{"formula": "VTaN2", "sg": "P-6, #174", "xc": "WC", "remark": "doubtful", "N(E) within ~0.4 eV of EF [states/eV per atom]": 0.237}